Compound, System, Method, Remark, Result
amorphous TiO2 with 4.1 OH per nm², "reaction C3H9Si* + H2 → C3H10Si + H* at a full inhibitor layer of (dimethylamino)trimethylsilane (bound by SiMe3(NMe2) + H* → SiC3H9* + C2H7N; 3.4 per nm²), 1.46 nm² cell, gas at 10 Pa", transition-state theory on rev-vdW-DF2//r²SCAN+rVV10, r2SCAN+rVV10 missed its lab check on layers' densities and losses; one patch of a glass that a learned potential made; with estimated vibrations, decadic logarithm of the rate coefficient in s⁻¹ for reaction out of the adsorbed state at 250 °C -10.0
"aqueous conversion of [Zn(C2H5O7P2)(H2O)4]⁻ (octahedral, singlet, ligand bound by 2 phosphoryl O, protonated at alcohol O and phosphoryl O) to [Zn(C2H5O7P2)(H2O)3]⁻ (trigonal bipyramidal, singlet, ligand bound by 2 phosphoryl O, protonated at alcohol O and phosphoryl O)", "balanced by liquid water; ligand, in any protonation state: 1-hydroxyethane-1,1-diphosphonate", LC-ωPBE-D3(BJ)/SMD//B3LYP-D4 with no outer waters, not checked against measurements, standard free energy change ΔG° at 25 °C 1.7 kJ mol⁻¹
the gas-phase dissociative electron attachment e⁻ + RhMe(CO) → RhMe⁻ + CO, -, CCSD(T)//ωB97X-D3(BJ), not checked against measurements; some of this molecule's thresholds have a large triples correction; spin-contaminated, 0 K thermochemical threshold energy 1.20 eV
Cu2O(100) with 5.6 bridging OH per nm² (a model of copper's native oxide), "reaction [C5H7O2]* + HfCl4 → Cl* + [C5H7O2]HfCl3* at a full inhibitor layer of acetylacetone (enol) (bound by Hacac + OH* → C5H7O2* + H2O; 2.8 per nm²), 1.43 nm² cell, gas at 10 Pa", transition-state theory on rev-vdW-DF2//r²SCAN+rVV10, "not checked against measurements; a product has no bond to the surface, and might desorb; from a constrained structure, not a true saddle; other bonds change too; with estimated vibrations", log10 of the reverse rate constant in s⁻¹ at 250 °C 0.8